{"formula": "tetragonal lithium gold oxide (Li5AuO4)", "sg": "I-4", "xc": "r²SCANh", "calculated band gap [eV]": 3.70}
{"formula": "triclinic Na3VNF5", "sg": "P1", "xc": "r²SCAN+U", "largest atomic moment [μB]": 1.69, "magnetisation [T]": 0.00}